| formula | functional | remark | result |
|---|---|---|---|
| non-crystalline Ga21Te79 | r2SCAN with HSE06's shift | - | theoretical Tauc optical gap 0.854 eV |
| non-crystalline Si0.88La0.12O1.94 | r2SCAN+U with HSE06's shift | a learned potential made the glass | theoretical Tauc optical gap 6.780 eV; RI at 633 nm 1.552 |